With SCAN, we obtain for ordered Ge₀.₂₅Si₀.₇₅O₂ in C2/m, No. 12 (+1% biaxial strain in the (100) plane) a calculated smallest direct gap of 4.400 eV.
With PBEsol0, we obtain for YSc₂N₃ in P3̄m1, No. 164 (+1% uniaxial strain along [0001]) a calculated smallest direct gap of 2.441 eV.
With HSE06@PBE, we obtain for InBAlN₃ in P2₁, No. 4 a calculated smallest direct gap of 3.776 eV.
With HSE06@PBE, we obtain for CdMgBr₂I₂ in Pmm2, No. 25 a calculated smallest direct gap of 3.334 eV.